{"compound": "TlCoCl₃", "space_group": "#194", "system": "u: 7.5, double counting: following, kelvin: 600", "method": "PBEsol+DMFT at 600 K with U = 7.5 eV, paramagnetic", "DMFT spectral gap in the paramagnetic state [eV]": 3.1, "largest persistent on-site moment along one axis in the paramagnetic DMFT solution [μ_B]": 2.9, "highest DMFT-calculated instantaneous local moment along the quantization axis [μ_B]": 2.88}
{"compound": "CoPd2Te4", "space_group": "C2/m", "system": "double counting: fixed, kelvin: 600", "method": "PBEsol+DMFT at 600 K with a fixed double counting, paramagnetic", "DMFT spectral gap in the paramagnetic state [eV]": 0.0, "DMFT mass enhancement 1/Z": 1.4, "DMFT electronic specific heat coefficient per formula unit [mJ/(mol K²)]": 16.3, "largest persistent on-site moment along one axis in the paramagnetic DMFT solution [μ_B]": 0.5, "highest DMFT-calculated instantaneous local moment along the quantization axis [μ_B]": 1.49}